DFT results

When CaMo₂O₄ [Fd3̄m, cubic] is calculated with r2SCAN+U, the largest atomic moment is 1.77 μB, the magnetisation is 0.00 T and the lead of parallel spins over the best other order is -81 meV per magnetic atom.

We ran PBE0 on CsReO₄ [F4̄3m, cubic] and found that its formation energy is -1.81 eV per atom. When CsReO4 (Pnma) is measured, the formation enthalpy is -1076 kJ/mol, or -1.859 eV/atom (298 K).

We ran r2SCAN+rVV10 on ScSb [F4̄3m, cubic] and found that its density is 3.92 g/cm³, its energy above competing phases is 535 meV/atom and its cohesive energy is 4.08 eV/atom. Experimentally, ScSb (Fm-3m) has a cohesive energy of 774 kJ/mol, or 4.01 eV per atom (heats of formation).

When CaBi₆S₄ [P3̄m1, trigonal] (gap: HSE06, wavelength: 365, period: 100, width: 30, height: 150) is calculated with r2SCAN, with independent particles, the film's refractive index n at 365 nm is 3.70 and the film's extinction coefficient k at 365 nm is 2.55.

When YZrFe4 [F-43m] is calculated with r2SCAN meta-GGA, the computed band gap is 0.00 eV.

When Hg₂WO₅ [P1, triclinic] is calculated with r2SCAN meta-GGA, the volume is 19.2 Å³ per atom.

We ran r2SCAN meta-GGA on Nb3Tc4Al2 [I4/mmm] and found that its volume is 15.4 Å³ per atom.

When CaTm₅MgS₈ [Cmc2₁, orthorhombic] is calculated with r2SCAN, from the optical spectrum, the plasma energy of the free electrons is 3.08 eV.

We ran r2SCAN meta-GGA on the (001) surface of Hf5ON4 [I4/m] and found that its surface energy is 1.48 J/m².

When Cs₃CuO₃ [P2₁/c, monoclinic] is calculated with r2SCAN+U, the bulk modulus is 31 GPa.

We ran Boltzmann equation in r2SCAN on HfSnO₄ [P2/c, monoclinic] and found that its share of the lattice thermal conductivity that is tunnelling between modes at 300 K by the Boltzmann equation in r2SCAN is 1.91 %, its ratio of the best direction's lattice thermal conductivity to the worst's at 300 K by the Boltzmann equation in r2SCAN is 1.44, its lattice thermal conductivity in its worst direction at 300 K by the Boltzmann equation in r2SCAN is 12.66 W/(m K), its mean width of the phonons, as a share of their frequency, at 300 K by the Boltzmann equation in r2SCAN is 1.09 % and its mean lattice thermal conductivity in r2SCAN at 300 K is 16.0 W/(m K).

When BeGaAsTe [Pmn2₁, orthorhombic] is calculated with HSE06 with spin-orbit coupling where it matters, at 300 K, the density-of-states mass of the electrons in HSE06 is 1.01 mₑ.